Compound, System, Method, Remark, Calculated band gap (counting any defect levels) [eV]
"HfO₂ in the monoclinic P21/c structure, cation sublattice 12.5% occupied by P and 3.12% vacant to compensate the dopant charge", "σ = 0, single SQS configuration, Hf₂₇P₄O₆₄", PBEsol, not checked against measurements, 3.86